Compound & Case & Theory & Remark & Result \\
\hline
organosilicate glass (SiCOH) with two methyl groups to three Si (modelled as Si27C18O45H54) & reaction Si-CH3 + H2O → Si-OH + CH4 of one molecule with one Si-CH3 bond, at one 1.84 Å bond picked for a low product, with the attacked Si bonded to 3 O and 1 C, and the leaving C to 3 H and 1 Si at angles of 107°, 112° and 113° to the bond, before the molecule comes & r²SCAN+rVV10 & the glass is a bond-switching model & Bader charge on the attacked Si atom 3.15 e; partial charge (Bader) on the leaving C -0.76 e \\
Mo(cyclo[C(CHCH3)CHCHCHCHCH]) adspecies on the (111) surface of molybdenum & - & optB88-vdW//rev-vdW-DF2 & the same calculation in rev-vdW-DF2 missed its lab check & formation energy referenced to solid Mo and gas-phase CH4 and H2 5.45 eV \\